Q: What does DFT-r2SCAN give for an O atom (bonded to 2 In and 1 Ga; to 2 In, 1 Ga and 1 Zn without the defect; 2.38 Å from the defect) at an O vacancy holding one H (charge +1; as H on metal; the missing O was bonded to 3 In and 1 Zn; nearest metals Zn at 1.8 Å, In at 2.1 Å, In at 2.4 Å, In at 2.5 Å and Ga at 3.6 Å) in amorphous InGaZnO4 (remark: such values missed their lab check; a learned potential made the glass)?
A: The quadrupole coupling C_Q of ¹⁷O is 4.31 MHz and the field-gradient asymmetry η is 0.31.